| Compound | Symmetry | Case | Method | Remark | Electron work function [eV] | measured |
|---|---|---|---|---|---|---|
| GaSe | - | As_Se defect in a sheet, doped with 25% arsenic | PBE+D3 | doubtful | 5.14 | - |
| C | #166 | isolated sheet, thickness 1 layer | r²SCAN+rVV10 | doubtful | 4.28 | C (graphene): work function 4.5 eV (monolayer, pristine, undoped) |
| Li2CuO2 (010) surface | #71 | d_slab = 5.5 Å | DFT-PBEsol | - | 3.29 | - |
| Fe2PtNi (110) surface | #47 | d_slab = 4.2 Å | DFT-PBE | - | 4.85 | - |
| HfTiNbN3 (110) surface | #107 | d_slab = 6.6 Å | DFT-PBE | - | 2.65 | - |
| FeB-type MnB (001) surface | - | d_slab = 8.2 Å | DFT-r2SCAN | doubtful | 4.56 | - |
| RuNiGe2 (110) surface | #123 | d_slab = 4.3 Å | DFT-r2SCAN | - | 4.82 | - |
| CuHFCl | #160 | isolated sheet, 2L | PBE+D3 | doubtful | 8.58 | - |